First-principles data

At the r2SCAN meta-GGA level, KBi2CuS4 (Cmc21, no. 36) shows an ωLO,max of 279 cm^-1.